Within Meep, on r²SCAN, Fe2YGe2 in I4/mmm, No. 139 is found to have a WGP extinction ratio at 248 nm of 33.1 dB and a 248 nm transmittance as a wire-grid polarizer of 44 %.

SrSbO2Cl in Cmcm, No. 63 was studied in r²SCAN+rVV10, where its ΔH_f equals -2.39 eV atom⁻¹.

In2AuDy in Cmcm, No. 63 was studied in r²SCAN with the coupling to phonons, where its electronic specific heat coefficient γ calculated with r2SCAN equals 5.24 mJ/(mol K²).

Sn3SrS4 in R-3m, No. 166 was studied in r²SCAN+rVV10, where its crystal density equals 4.71 g/cm³, its energy relative to the most stable decomposition products equals 103 meV per atom and its cohesive energy per atom equals 3.99 eV atom⁻¹.

Within r²SCAN, from the optical spectrum, Pd6CuTe in C2/m is found to have a plasma frequency ω_p of the free electrons of 3.78 eV.

RhPt3Sb8 in P2/m was studied in r²SCAN+rVV10, where its total magnetic moment per atom equals 0.00 Bohr magnetons per atom.

Within DFT (r2SCAN), a (21-32)-oriented Cd2Ag3Ba surface in P6/mmm, No. 191 is found to have a surface energy of 0.70 J/m2.

Within r²SCAN+rVV10, a (401)-oriented Ta2ThO7 surface in C2/m, No. 12 is found to have a surface energy of 1.18 J/m2.

Within r²SCAN, on the structure from HSEsol, of the electrons alone, at long wavelengths, CuCd2GaTe4 in I-4 is found to have a n (r²SCAN) of 3.034 and a birefringence Δn (r2SCAN) of 0.024.

Ca2ZrN2 in P-3m1 was studied in DFT (r2SCAN), where its minimum over directions of the r2SCAN phonon-limited resistivity ρ at room temperature equals 10.75 μΩ·cm, its resistivity anisotropy ρ_max/ρ_min (r2SCAN) equals 16.99, its phonon-limited resistivity at 77 K from the Ziman formula (r2SCAN) equals 1.15 μΩ·cm, its phonon-limited temperature coefficient of resistivity α (r2SCAN, 300 K) equals 0.448 % per K, its τ_Drude (300 K, r2SCAN) equals 24.3 fs and its intraband plasma energy at the r2SCAN level equals 3.58 eV.

hR24-WB3 was studied in G0W0@r²SCAN, where its G0W0 electron lifetime at 2 eV equals 13.7 fs, its G0W0 electron inelastic mean free path at 2 eV equals 5.9 nm, its G0W0 electron inelastic mean free path at 5 eV equals 1.6 nm, its quasihole lifetime at 2 eV from one-shot GW equals 22.6 fs and its hole λ_inel (2 eV, G₀W₀) equals 8.0 nm.

Within DFT (r2SCAN), SrGa4 in I4/mmm is found to have a total magnetic moment per atom of 0.00 Bohr magnetons per atom.